Computed values

The (10-14) surface of MgSe (R3m) (ending in Se over Mg, from the bulk band edges) was studied in r2SCAN+rVV10, where its electron affinity χ equals 2.9 eV.

The (001) facet of NaNiF3 (Pnma) (outermost layer 2 F, subsurface F, from the bulk band edges) was studied in r2SCAN+U, where its electron affinity χ equals 2.4 eV.

The (31-42) facet of Sr3Y(BO3)3 (R-3) (outermost layer O, subsurface O, O and BO, from the bulk band edges) was studied in HSE06 hybrid DFT, where its electron affinity χ equals 0.1 eV.

The (01-11) facet of Ba3Y2WO9 (P-3m1) (outermost layer Y2WO6, subsurface O, from the bulk band edges) was studied in HSE06 hybrid DFT, where its electron affinity χ equals 1.6 eV.

The (110) surface of V4Co5Sb5 (I-4) (ending in half a plane of Sb over Co, from the bulk band edges) was studied in HSE06 hybrid DFT, where its electron affinity χ equals 3.7 eV.

Within r2SCAN meta-GGA, the (10-12) surface of CuScS2 (P3m1) (ending in S over Cu, from the bulk band edges) is found to have an electron affinity χ of 3.9 eV.

Within HSE06 hybrid DFT, the (20-1) facet of Bi6ZnO8(SO4)2 (C2) (outermost layer Bi, subsurface O, from the bulk band edges) is found to have an electron affinity χ of 1.8 eV.

Within HSE06 hybrid DFT, the (10-10) facet of hexagonal MoSi2 (outermost layer half a layer of Si, subsurface Mo, from the bulk band edges) is found to have an electron affinity χ of 3.7 eV.